crystal & symmetry & system & theory & remark & result \\
\hline
CuCeSb2 & P4/nmm & - & GGA-PBEsol & doubtful & mean density of states in a window of roughly ±0.2 eV centred on E_F 1.252 states/eV per atom \\
ThCo2Si2 & I4/mmm & - & r²SCAN & - & mean density of states in a window of roughly ±0.2 eV centred on E_F 0.578 states/eV per atom; spin polarisation in the vicinity of the Fermi level 21.72 %; largest on-site spin moment 0.714 Bohr magnetons \\
WTaS4 & Cm & 2D form, 2-layer & optB86b-vdW & - & mean density of states in a window of roughly ±0.2 eV centred on E_F 0.449 states/eV per atom \\
Ag2SrSi2 & I4/mmm & (100) surface plane, 6.6 Å slab & vdW-DF-C09 & doubtful & mean density of states in a window of roughly ±0.2 eV centred on E_F 0.353 states/eV per atom \\
pyrite-type PdSe2 & - & (100) surface plane, 9.3 Å slab & GGA-PBEsol & - & mean density of states in a window of roughly ±0.2 eV centred on E_F 0.411 states/eV per atom \\
C54 TiGe2 & Fddd & (100) surface plane, 6.2 Å slab & GGA-PBEsol & - & mean density of states in a window of roughly ±0.2 eV centred on E_F 0.865 states/eV per atom \\
Hf5CN4 & I4/m & - & vdW-DF-cx & - & mean density of states in a window of roughly ±0.2 eV centred on E_F 0.267 states/eV per atom \\
NbO2 & P63/mmc & sheet, 1 layer & r²SCAN & - & mean density of states in a window of roughly ±0.2 eV centred on E_F 0.750 states/eV per atom \\